According to BEEF-vdW, Ni substituting for Pd (NiPd) in tetragonal intermetallic ZrPdIn5 (P4/mmm) (1 in 4) has an average DOS within approximately ±0.4 eV of the Fermi level of 0.540 states/eV per atom.
At the DFT (r2SCAN) level, Nb substituting for vanadium (Nb_V) in orthorhombic sodium calcium vanadium oxide NaCaVO4 (Cmcm) (1 in 4) shows an energy of substitution of -0.19 eV.
At the HISS+SOC level, hexagonal intermetallic SrZnGa (P63/mmc) shows an average DOS within approximately ±0.2 eV of the Fermi level of 0.655 states/eV per atom.
According to hybrid DFT (HSE06), orthorhombic rhodium germanide Rh2Ge (Pnma) has an average DOS within approximately ±0.4 eV of the Fermi level of 0.503 states/eV per atom.
At the r2SCAN+SOC level, the neutral P vacancy (VP) in orthorhombic Na4Ag2PSb (Amm2) (32-atom cell, from the pure elements) (remark: doubtful: it includes the strain energy of another functional's geometry) shows a formation enthalpy of 2.41 eV.
According to DFT (r2SCAN), orthorhombic Sc5Ge2Te2 (Cmce) has an average DOS within approximately ±0.4 eV of the Fermi level of 0.788 states/eV per atom.
At the DFT-PBEsol level, a (100)-oriented tetragonal rubidium nickel chloride Rb2NiCl5 surface (I4mm) (7.0 Å film) shows a maximum local spin moment of 0.645 μB.
At the HSE03 level, a (100)-oriented tetragonal uranium rhodium germanide URh2Ge2 surface (P4/nmm) (6.2 Å film) (remark: not the ground state; doubtful: the cell's symmetry or starting geometry may have kept it from a lower structure) shows a net magnetization of 0.61 μ_B/atom.
At the vdW-DF3-opt2 level, monoclinic tantalum platinum germanide Ta2PtGe2 (C2/m) shows a cell volume per atom of 16.6 A^3/atom.
According to hybrid DFT (HSE06), a neutral Pb-on-Sn antisite (next to 6 S) in Pb3SnS3Se (Cm) (48-atom cell) has a computed largest gap near EF of 0.362 eV and a computed HOMO-LUMO energy gap ΔEHL of 0.362 eV.
At the hybrid DFT (HSE06) level, a thin film exposing the (110) face of intermetallic WIr2Ga (about 10 Å thick, with Al for the outermost Ga) shows a computed band gap of 0.00 eV.
According to DFT (r2SCAN), neutral antisite Ca on the Pd sublattice (CaPd) in tetragonal calcium palladium oxide CaPd2O4 (I41/a) (28-atom cell, from the pure elements) has a formation enthalpy of -3.00 eV.
According to DFT (r2SCAN), a (10-10)-oriented hexagonal intermetallic Au2Cu3In surface (P-62m) (12.7 Å film) has a mean NN distance of 2.547 Å, a film thickness measured between the outermost atomic centers of 12.05 Å and a minimum nearest-neighbour distance of 2.394 Å.
At the DFT (r2SCAN) level, triclinic Cs2Ti2Te3Se (P1) shows a transverse elastic wave velocity in the polycrystal of 1.176 km/s and a Debye temperature from elastic wave velocities of 113.2 K.
According to DFT-PBEsol, a (010)-oriented monoclinic strontium cadmium phosphide Sr3Cd2P4 surface (C2/m) (6.4 Å film) (remark: doubtful: the cells may differ in a second way, such as a distortion that only some of them made, so their differences needn't come from the stated change) has a surface formation energy of 0.87 J/m².
At the DFT-PBEsol level, the (110) surface of GeSiC (I41md) (3.6 Å film) shows an electron affinity χ of 4.42 eV.